DFT results

antipolar orthorhombic (Pbca) ZrO2 with Si on 3.12% of the cation sites and Ce on 3.12% of the cation sites (stress-free, one quasi-random Zr30SiCeO64 cell) was studied in r²SCAN+rVV10, where its effective coordination number of Si equals 4.7, its mean bond length of Si equals 1.767 Å, its effective coordination number of Zr equals 6.8, its mean bond length of Zr equals 2.148 Å, its effective coordination number of Ce equals 6.7 and its mean bond length of Ce equals 2.257 Å.